crystal, symmetry, case, experiment, method, result
monoclinic PtCu3, "C2/m, #12", -1.5% biaxial strain in the (100) plane, -, GGA-PBEsol, atomic volume 12.2 Å3/atom
orthorhombic MnFe2Co2Ni7, "Pmmm, #47", -, -, GGA-PBEsol, DOS near E_F (about ±0.4 eV) 0.882 states/eV per atom; near-E_F spin polarization -39.54 %; maximum local spin moment 3.089 Bohr magnetons
InSbSeTe2, -, "free-standing 2D crystal, +3% biaxial strain in its plane", -, GGA-PBE, wavenumber of the lowest-lying optical phonon at the Brillouin zone centre (negative if imaginary) -25.28 cm-1
hexagonal BaNi2Ga9, "P6/mmm, #191", -, -, GGA-PBE, total magnetic moment per atom 0.00 μB per atom
tetragonal ReMoO6, "P4mm, #99", -, -, GGA-PBEsol, atomic volume 13.5 Å3/atom
tetragonal InGa2N2Sb, "I-4m2, #119", -, -, PET-OMat-S (machine-learned potential), bulk modulus K 82 GPa
trigonal Hf4Al2CN, "P-3m1, #164", -, -, PET-MAD-S 1.6 (machine-learned potential), polycrystalline shear modulus in the Voigt-Reuss-Hill approximation 116.0 GPa; E_VRH 272.9 GPa; C11 290.8 GPa; C12 51.76 GPa; C13 76.61 GPa; C33 274.3 GPa
fluorite CaF2, -, -, band gap 11.92 eV, r2SCAN meta-GGA, calculated electronic band gap 8.05 eV
monoclinic Ni12AsP2, "Pm, #6", -, -, GGA-PBE, maximum local spin moment 0.000 Bohr magnetons
orthorhombic CdPbSn, "Fmmm, #69", -, -, r²SCAN+rVV10, DOS near E_F (about ±0.2 eV) 0.415 states/eV per atom
orthorhombic Mg2Zn3O5, "Imm2, #44", -, -, GGA-PBEsol, unit-cell edge length a 3.233 angstrom; b 16.09 angstrom; cell parameter along the c axis 4.560 angstrom; calculated density 4.548 g/cc; average nearest-neighbor distance ⟨d_NN⟩ 1.970 angstrom; minimum distance from O to its nearest neighbors 1.965 angstrom
In2AlNAs2, Cm, -, -, GGA-PBE, calculated density 5.245 g/cc; average nearest-neighbor distance ⟨d_NN⟩ 2.208 angstrom; unit-cell edge length a 13.07 angstrom; b 3.997 angstrom; cell parameter along the c axis 5.588 angstrom; β (conventional cell) 114.2 deg